DFT results

Calculations on tetragonal Ir3PtSi4Y2 (P-4m2, no. 115) with r²SCAN yield an average Bader charge of Y of 1.81 e, an average Bader charge of Ir of -2.18 e, an average Bader charge of Pt of -1.30 e and an average Bader charge of Si of 1.05 e.
Calculations on Sc3NiCu2Zn3 (P-62m) with r²SCAN yield a bulk modulus B0 of 103 GPa.
Calculations on monoclinic CdCeK2S4 (P2/m, no. 10) with r2SCAN+rVV10 shifted to the HSE06 gap yield a calculated absorption onset energy minus bandgap of 0.36 eV, a direct-transition absorption onset at α = 10 × 10⁴ cm⁻¹ of 2.57 eV, an optical absorption coefficient for vertical transitions at a wavelength of 589 nm of 0.00 per μm and an ideal solar cell efficiency for a 0.5 μm thick absorber with direct absorption only of 14.3 %.
Calculations on orthorhombic BiLa4NSi (Cmcm, no. 63) with r2SCAN+rVV10 yield a volume magnetization μ0M of 0.072 T and a spin polarization of the density of states at the Fermi level of 41 %.
Calculations on Ti8CN7 (Fm-3m) with r²SCAN yield a shear modulus μ of 202 GPa, an E of 494 GPa, a Poisson ratio (ν) of 0.22, a crystal density of 5.36 g/cm³, an inverse volume compressibility of 293 GPa and an AU of 0.06.
Calculations on ZrFeGa (Imma) with r²SCAN yield an avg. Bader vol. (Zr) of 15.4 Å³, an avg. Bader vol. (Fe) of 15.3 Å³ and an avg. Bader vol. (Ga) of 16.9 Å³.
Calculations on trigonal F9HgK3Zn2 (P-3m1, no. 164) with r²SCAN yield a ΔHf of -2.60 eV/atom.
With r²SCAN, we obtain for tetragonal Al4Fe4Ga4Sc (I4/mmm, no. 139) a total magnetic moment per atom of 0.57 μB per atom.
With r²SCAN, we obtain for monoclinic Cu2In3Mg4 (C2/m, no. 12) an orbital-resolved DOS at EF for Cu 3d (eV⁻¹ per Cu atom) of 0.068, an orbital-resolved DOS at EF for In 5s (eV⁻¹ per In atom) of 0.072 and an orbital-resolved DOS at EF for In 5p (eV⁻¹ per In atom) of 0.46.
Calculations on tetragonal Au5BiGa (P4/mmm, no. 123) with r²SCAN yield a bare Drude plasma energy of 6.17 eV, a minimum unscreened plasma energy over polarizations of 5.54 eV, a plasmonic quality factor −ε1/ε2 at 633 nm of 0.95, an opaque-surface solar absorptance α_sol of 26 %, a daylight transmittance of a 10 nm film of 25 % and a width of the energy range where the principal components of Re ε differ in sign of 0.00 eV.
Calculations on monoclinic BaGa2O6Ti (C2/c, no. 15) with r²SCAN yield an electron effective mass m* of 0.69 m0.
Calculations on SrMg11Pd (C2/m) with r²SCAN yield a ΔHf of -0.14 eV/atom.